DFT results

| Crystal | Symmetry | Case | Theory | Remark | Result |
|---|---|---|---|---|---|
| amorphous Ga-Zn oxide (Ga:Zn = 5:1) | - | Ga atom (bonded to 4 O; 3.48 Å from the defect) at interstitial H (charge -1; as H on metal; nearest metals Ga at 1.5 Å, Ga at 1.8 Å, Ga at 3.0 Å, Ga at 3.1 Å and Ga at 3.2 Å) | LAK on r2SCAN geometries | such values missed their lab check; a learned potential made the glass; usually not the lowest form at this charge | nuclear quadrupole coupling constant C_Q of ⁷¹Ga 14.0 MHz |
| Si2N2O | Cmc21 | vacancy of Si, net spin 0 μB at charge 0 and 1 μB at charge -1, in a metastable form at charge -1 | r2SCAN | one charge is never the lowest (negative U) | mass-weighted atomic displacement between the relaxed 0 and -1 charge states 1.37 amu^½ Å; largest atom displacement on changing charge state, 0/-1 0.13 angstrom |
| Ge(001)-(2×1):Cl surface, apart from the reacting sites | - | reaction B2H6(g) → BH3* + BH3(g) (dissociative adsorption) at the two atoms of one dimer (bare Ge and bare Ge), lateral cell area of 2.56 nm² | r2SCAN+rVV10 | not checked against measurements | adsorption energy prior to reaction, negative for binding -0.55 eV; energy change on going from the separated reactants to the separated products 0.66 eV |
| gas-phase reaction Si(CH3)3(N(CH3)2) → Si(CH3)3(N(CH2)(CH3)) + H | - | - | r2SCAN+rVV10//PBE0-D3(BJ) | not checked against measurements | reaction enthalpy at 298 K 358.8 kJ mol⁻¹ |
| W_2 cluster on α-cristobalite SiO₂(101) functionalized with F at 4.9 per nm² | - | most stable structure that is 3D or stands on the surface | r2SCAN+rVV10 | - | shortest W-W internuclear distance in the cluster 2.10 angstrom; distance to the nearest surface O atom 3.10 angstrom; Bader charge transfer from the cluster to the support (positive when the cluster loses electrons) 0.09 e; net Hirshfeld spin moment of the cluster 0.2 μB; cluster–substrate binding energy excluding the relaxation of the detached cluster (positive = bound) 0.29 eV |
| the gas-phase dissociative electron attachment e⁻ + HfCpMe3 → HfCpMe2⁻ + CH3 | - | - | ωB97M-V//ωB97X-D3(BJ) | not checked against measurements | thermodynamic energy threshold E_thr at 0 K 3.17 eV |
| one C dopant at a first-layer Mo lattice site of the Mo(110) slab | - | relaxed C position: off-site | rev-vdW-DF2 | this method missed its lab check on pure metals | E_sub (C from CH₄(g) − 2 H₂(g), Mo to Mo(s)) 2.19 eV; segregation energy relative to the equivalent site 4.4 Å below the surface (negative if this site is favored) -1.43 eV |
| tetragonal-phase HfO₂ with space group P42/nmc | - | epitaxial constraint: polar phase (111), biaxial strain -1%, orientation chosen by lowest energy for this phase | LDA | the same calculation in r2SCAN+rVV10 missed its lab check | energy difference from the polar Pca2_1 film, E − E_film(Pca2_1) 64.4 meV per formula unit |
| amorphous InGaZnO₄ with a low mass density of 5.53 g cm⁻³ | - | O atom (bonded to 1 In and 2 Ga at 1.84 to 2.15 Å), no defects, quench #6 | r2SCAN with semicore states | such values missed their lab check; a learned potential made the glass | oxygen-17 quadrupolar coupling C_Q 5.83 MHz |
| the gas-phase reaction Hf(vinyl)(NMe2)3 → HfH(NMe2)3 + C2H2 | - | - | transition-state theory on r2SCAN-D4//PBE0-D3(BJ) | not checked against measurements; the saddle lies below the separated products | log10 of the HPL rate constant k∞ in s⁻¹ at 200 °C -8.5; log10 of the HPL rate constant k∞ in s⁻¹ at 300 °C -4.7; log10 of the HPL rate constant k∞ in s⁻¹ at 400 °C -2.0 |
| Nb₄N₃ | I4/mmm | vacancy-mediated migration of W, on the Nb sublattice, in a pair with one Nb vacancy | r2SCAN | - | net Bader charge of the W atom in the transition state 0.83 e; transition-state tungsten magnetic moment 0.59 μB; relaxation volume ΔV_rel at the transition state -2.8 Å³; minimum W-N distance at the transition state 2.02 angstrom; minimum W-Nb distance at the transition state 2.53 angstrom |
| H_i defect in amorphous In-Ga oxide, cation ratio In:Ga = 1:5 | - | two H–In bonds (1.90 Å, 2.11 Å), first O neighbour of H at 2.47 Å, defect in the -1 charge state | r2SCAN | a learned potential made the glass; this method's wavenumbers just missed their lab check | highest-frequency H vibrational mode (harmonic) 1193 cm^-1; Bader charge of the hydrogen atom -0.45 e |
| Pca2₁ ZrO₂ with 9.38% Sr on cation sites, compensated by vacancies on 4.69% of O sites | - | fully relaxed, single Zr₂₉Sr₃O₆₁ SQS | r2SCAN+rVV10 | not checked against measurements | VRH bulk modulus 186 GPa; Hill average of the shear modulus, μH 77 GPa |
| gas-phase proton-transfer reaction SiHCl₃ + HI → SiHCl₂I + HCl | - | - | transition-state theory with Eckart tunneling on PW6B95-D3(BJ)//ωB97X-D3(BJ) | the same calculation in ωB97M-V missed its lab check on rates | decadic logarithm of the reaction rate constant in cm³ per molecule per second at 100 °C in the high-pressure limit -35.2; decadic logarithm of the reaction rate constant in cm³ per molecule per second at 200 °C in the high-pressure limit -30.5; decadic logarithm of the reaction rate constant in cm³ per molecule per second at 300 °C in the high-pressure limit -27.3; decadic logarithm of the reaction rate constant in cm³ per molecule per second at 400 °C in the high-pressure limit -25.1 |
| cobalt monosilicide (CoSi) | P2₁3 | self-supporting film (orientation (110), thickness 0.62 nm), thickness 12 atomic layers, Si outermost on both faces, cuts 0.58 Å above the Co/Si layer beneath | r2SCAN | magnetic here, unlike the bulk, perhaps spuriously; functionals differ widely on its moments | density of states at the Fermi level 0.143 states/(eV atom) |
| the reaction MoH(NH2)Cp2* + H* → Mo(NH2)Cp2* + H2* on Mo/N-terminated β-Mo2N(001) | - | - | r2SCAN+rVV10//rev-vdW-DF2 | the same calculation in rev-vdW-DF2 missed its lab check; further bonds break past the saddle | activation barrier from reactants adsorbed at infinite separation 1.31 eV |
| organosilicate glass (SiCOH) with CH3/Si = 2/3 (Si₂₇C₁₈O₄₅H₅₄ model) | - | reaction Si-CH3 + CH3OH → Si-OCH3 + CH4 of one molecule with one Si-CH3 bond, one representative site, d(Si–C) = 1.83 Å, attacked Si bound to 3 O + 1 C, leaving C to 3 H + 1 Si, ∠Si–C–X = 109°, 111°, 112° | PBE0-D3(BJ) on r2SCAN+rVV10 geometries | barely checked against measurements; the glass is a bond-switching model; probably about 0.2 eV too low, to judge by coupled cluster on molecules | E(TS) − E(free molecule) − E(empty glass) 1.85 eV; transition-state energy above the molecule's lowest state beside the bond 2.25 eV |
| a free-standing (001) film of 6 cation layers cut from polar orthorhombic (Pca21) HfO2 | - | polar axis c, 1×2 cell, with 2 × (OH⁻ added on the positive face and H⁺ added on the negative face), doped with 1 Ta for Hf and 1 N for O per 52 Å² cell, dopants in the outermost cation layer at the polarization's positive face | r2SCAN+rVV10 | not checked against measurements; includes a lasting rearrangement of the host; sensitive to the arrangement of H; the k-mesh can miss a band edge | ionisation energy of the positively polarised face 6.42 eV; E_vac − E_VBM at the negative polar surface 5.90 eV; EA of the positively polarized surface 2.25 eV; χ (P⁻ surface) 1.73 eV; computed band-gap energy (counting any surface states) 4.2 eV |
| HN(CH₃)₂ adsorbed on the Al/Co termination of CoAl(110) | - | - | r2SCAN+rVV10//rev-vdW-DF2 | the same calculation in rev-vdW-DF2 missed its lab check; the slab's lower magnetic state isn't used | adsorbate binding energy (negative = attractive) -1.29 eV; formation energy referenced to gas-phase CH₄, NH₃ and H₂ 0.83 eV |
| elementary step N₂H₄* + Cl* → NH₂NH* + HCl* on Ni(111) | - | - | harmonic transition-state theory on rev-vdW-DF2 | this method missed its lab check on barriers; probably too high; only an estimate, as no saddle converged | log10 k_fwd (s⁻¹ per site, unit coverages) at 200 °C 1.3; log10 k_fwd (s⁻¹ per site, unit coverages) at 300 °C 3.6; log10 k_fwd (s⁻¹ per site, unit coverages) at 400 °C 5.2; log10 of the reverse rate constant in s⁻¹ at 300 °C, per site at unit coverages 11.1 |
| threefold-coordinated Si atom with one dangling bond and three C neighbours, near the interface between Al₂O₃ and 4H-SiC(0001) | - | 0.8 Å into the 4H-SiC from interface 1, the Si face, (0001), of 4H-SiC against Al2O3, total charge 0, reaction: Si• + H2O → Si-OH + H | HSE06 | one path at one site in one model; an end point may not be fully relaxed; the path dips below its end; not checked against measurements | energy change of the reaction (products minus reactants) -0.38 eV |
| CaTiO₃ (perovskite, 8 f.u.) with 1 Ga-for-Ti and 1 Nb-for-Ti substitutions | - | relaxed to zero stress, lowest-energy configuration sampled, SG P1 | HSE06 on r2SCAN+rVV10 geometries | not checked against measurements | computed band-gap energy 3.9 eV |
| disordered RuO2 layer on Ru(0001), with 3.8 OH per nm² (a model of ruthenium's native oxide) | - | tricarbonyl(trimethylenemethane)ruthenium adsorbed on a full inhibitor layer of bis(dimethylamino)dimethylsilane (bound by SiMe2(NMe2)2 + H* → SiC4H12N* + C2H7N; 1.9 per nm²), less one molecule per cell,, 1.57 nm² cell, gas at 10 Pa | transition-state theory on r2SCAN+rVV10 | not checked against measurements; one patch of a glass that a learned potential made; with estimated vibrations | log10(equilibrium coverage) of the molecularly adsorbed species at 250 °C, as a fraction of sites and with reactions neglected -5.6 |
| H-terminated Si(001)-(2×1) | - | band of the rock of BH2 bonded to Ge and Si (mixed with the bend of SiH bonded to three Si; one mode per cell) at the reacting site after the step BH3(g) + H* → BH2* + H2(g) (at a surface Ge atom next to Si), A_cell = 2.4 nm² | rev-vdW-DF2 | not checked against measurements; the product may have lower forms | out-of-plane IR intensity per cell 0.1 km/mol |